Co2GeSi [P21], -1.5% uniaxial strain along [001], other dimensions held | revPBE | average DOS within approximately ±0.4 eV of the Fermi level: 0.423 states/eV per atom